[r2SCAN] Ga3AgAsPSe2 (No. 6), superlattice with a 2 + 2 repeat: ΔHf = -0.49 eV atom⁻¹
[PBEsol] Rb2InGaAs2H2 (P3m1), 2 + 2 superlattice: ΔHf = -0.33 eV atom⁻¹